DFT results

compound, space group, case, theory, remark, me* [m_0]
orthorhombic B₂Al₃N₅, #44, -, MS2, -, 0.39
rhombohedral Zn₃Mg₂Se₄Te, #160, -, DFT-PBEsol, -, 0.11
tetragonal Fr₂PoCl₄Br₂, #139, -, MS1, -, 0.72
monoclinic Ga₂Te₅ (gallium telluride), #12, -, BEEF-vdW, -, 0.39
W3Mo2S5Se5, Cm, "sheet, 1 layer", HSE06+D3(BJ), -, 0.36
rhombohedral Pb₅S₃Te₂, #166, -, SOGGA, doubtful, 0.13
Al6AsP5, R3, -, DFT-PBEsol, -, 0.31
monoclinic BiCaBS₄, #12, -, HISS+SOC, -, 0.44
Ce4S5O3, P-43m, -, DFT (r2SCAN), doubtful, 3.54
monoclinic TiZr₂HfS₂O₆, #5, -, SCAN, doubtful, 5.42
monoclinic Sr₆Te₄SSe, #12, -, BEEF-vdW, doubtful, 0.40
rhombohedral HfS₂ (hafnium sulfide), #166, "2D sheet, 4L", HSE06+D3, -, 0.42
orthorhombic WSSe, #51, "2D sheet, 2L", HSE12s, -, 0.38
MgSb2F8, C2/m, -, SCAN, doubtful, 1.37
orthorhombic CdRb₂FCl₃, #71, -, DFT (LDA), -, 0.45
tetragonal Li₅NaTe₂F₂, #139, -, DFT-PBEsol, doubtful, 0.46
trigonal YHBrI, #164, -, rVV10, "doubtful: differences from other cells or methods may come from unequal k-meshes, smearings or other settings", 0.89
rhombohedral SiBiTe₃, #148, -, rVV10, -, 0.10
cubic MgCd₃Se₄ (magnesium cadmium selenide), #215, -, vdW-DF3-opt1, -, 0.09
tetragonal OsCs₂O₂Cl₄, #139, -, DFT-PBEsol, -, 4.99
triclinic La₅InSc₂O₁₂ (lanthanum indium scandium oxide), #1, -, DFT (r2SCAN), -, 0.63
monoclinic Zr₄S₇Se, #8, "2D sheet, 1-layer", r²SCAN+D3(BJ), -, 0.51
Mg2BrI3, Pm, "sheet, 3 layers", DFT (LDA), -, 0.29
Sc2AlP3, C222, -, DFT (r2SCAN), doubtful, 2.36